Simulation summary

BN in F-43m, vacancy of B next to a vacancy of N, charge +2, spin 1, about C3v symmetry, nucleus: N with 3 B at 1.52 to 1.53 Å, with the most spin, mean of 3 alike
functional: hybrid DFT (HSE06)
isotropic hyperfine parameter A_iso of ¹⁴N: 26.9 MHz
dipolar hyperfine coupling T of ¹⁴N (A∥ = A_iso + 2T): 14.6 MHz
C_Q(¹⁴N): 1.89 MHz
asymmetry of the EFG tensor: 0.12
site spin magnetisation (Voronoi-cell integration): 0.545 electrons
PAW-sphere s spin population of the atom: 0.026 electrons

4H-SiC in #186, interstitial Na atom (Na_i)
functional: DFT (r2SCAN)
QTAIM charge of the Na atom with the defect in the +1 charge state: 0.75 e

rearranged form of fluorinated wurtzite ZnO(10-10), with F, after adsorbing 4.5 HF per nm², reaction HF(g) → HF(surface, split or whole), 1.34 nm² cell
functional: HSE06//r2SCAN+rVV10
remark: not checked against measurements; a rebuilt layer, which a real surface needn't reach
ΔE_r averaged over coverage from 0 to this value: -0.92 eV
average reaction energy from 3.0 per nm² to this coverage: -0.80 eV

Al(111) with a terrace Cl density of 3.6 per nm², etch step *AlCl + *Cl → AlCl2(g) (the Al is an adatom, and takes Cl from the terrace), periodic surface cell, 1.10 nm² in area
functional: r2SCAN+rVV10
remark: not checked against measurements; another form of the site takes a further ligand with no barrier; other bonds change too
reaction energy with the products still adsorbed: -0.59 eV

the gas-phase dissociative electron attachment e⁻ + WF3Cl3 → WF2Cl3⁻ + F
functional: B2GP-PLYP-D3(BJ)//ωB97X-D3(BJ)
remark: not checked against measurements
thermochemical reaction threshold ΔE(0 K): 1.19 eV

Nb/N co-substituted tetragonal HfO2 of space group P42/nmc, with Nb on 6.25% of cation sites and N on 3.12% of anion sites, cell and ions relaxed to zero stress, single Hf30Nb2O62N2 SQS cell
functional: HSE06 on r2SCAN+rVV10 geometries
remark: not checked against measurements
highest occupied level relative to that of the polar Pca2_1 phase, aligned at the anions: -0.10 eV
ΔE_C relative to the polar Pca21 phase (aligned at the anions): 0.20 eV

adlayer of Cp on Si-terminated TiSi(210) (axes b < c < a), slab area 1.95 × 10⁻¹⁴ cm² per cell
functional: r2SCAN+rVV10//rev-vdW-DF2
remark: not checked against measurements
average formation energy per adsorbate with respect to CH4 and H2 gases, 0.5 adsorbates/nm²: 5.38 eV
average formation energy per adsorbate with respect to CH4 and H2 gases, 1.0 adsorbates/nm²: 5.37 eV
average formation energy per adsorbate with respect to CH4 and H2 gases, 1.5 adsorbates/nm²: 5.40 eV
average formation energy per adsorbate with respect to CH4 and H2 gases, 2.1 adsorbates/nm²: 5.42 eV
average formation energy per adsorbate with respect to CH4 and H2 gases, 2.6 adsorbates/nm²: 5.54 eV

w-AlN, Li atom occupying an Al lattice site (Li_Al)
functional: hybrid DFT (HSE06)
minimum stable charge q_min: -2 e